Simulation summary

As on the C site (As_C) in CSi7 in Amm2, #38 (sublattice concentration 1/4) was studied in PBEsol, where its density of states within about 0.4 eV of the Fermi level equals 0.124 states/eV per atom.
Within LDA, Al on the Si site (Al_Si) (site 9 of 9) in GeSi9 in R3m, #160 (sublattice concentration 1/36) is found to have a calculated widest gap near the Fermi level of 0.303 eV and a calculated gap between filled and empty levels of 0.000 eV.
A sheet of InTaS2Se2 in Pm (2 layers) was studied in HSE06 (remark: doubtful), where its electron affinity equals 5.41 eV.
Within vdW-DF-cx, a neutral Si vacancy (V_Si) (site 3 of 3) in HfSi3O8 in P2, #3 (24-site supercell) is found to have a calculated widest gap near the Fermi level of 4.332 eV and a calculated gap between filled and empty levels of 0.000 eV.